* GaInSeTe (P4mm): MACE-MPA-0 (machine-learned potential) (remark: without LO-TO splitting) highest Γ-point phonon frequency 102 cm⁻¹
* wurtzite GaAs (P63mc): LDA calculated bandgap energy 0.5 eV; vs expt.: GaAs (F-43m): band gap 1.35 eV (direct)